F diffusion along the Σ5(210)[001] STGB in fcc Rh by RPBE (remark: the same calculation in r2SCAN missed its lab check) → ΔE_sub of F relative to the most stable F state there 0.00 eV, energy of F in the interstitial position above its ground-state configuration there 0.06 eV